| Formula | Case | Method | Remark | Initial-state ΔBE(O 1s) vs. the O mean in the defect-free film [eV] | Defect-induced initial-state shift in the O 1s binding energy of the same atom [eV] |
|---|---|---|---|---|---|
| amorphous In-Ga oxide (In:Ga = 2:1) | O atom (bonded to 2 In and 1 Ga; to 3 In and 1 Ga without the defect; 2.15 Å from the defect) at an O vacancy (charge +2; the missing O was bonded to 2 In and 1 Ga; nearest metals Ga at 2.1 Å, In at 2.3 Å, In at 2.4 Å, In at 3.4 Å and In at 3.6 Å) | r2SCAN | not checked against measurements; a learned potential made the glass; without the cell's charged background, about 0.2 eV higher per unit of positive charge; with the core hole its sign may differ | 0.54 | 0.54 |
| amorphous In-Ga oxide (In:Ga = 3:1) | O atom (bonded to 4 In; 3.97 Å from the defect) at interstitial H (charge -1; as H on metal; nearest metals In at 1.8 Å, In at 2.1 Å, In at 2.3 Å, In at 2.8 Å and In at 3.5 Å) | r2SCAN | not checked against measurements; a learned potential made the glass; usually not the lowest form at this charge; without the cell's charged background, about 0.2 eV higher per unit of positive charge; with the core hole its sign may differ | 0.51 | 0.05 |